Simulation summary

[r²SCAN] Ra2InTaO6 (space group Fm-3m): r2SCAN Eg w/o SOC = 4.58 eV
[r²SCAN+rVV10] C13H15Cl4NO4 (space group P21): electron effective mass for density of states calculations = 15 m0, CB effective density of states at 300 K = 1.4e+21 cm⁻³, gap to the next-higher conduction band = 0.00 eV, effective mass of a hole (m*h) = 31 m0, mh* (DOS) = 15 m0, effective density of states in the valence band at 300 K = 1.5e+21 cm⁻³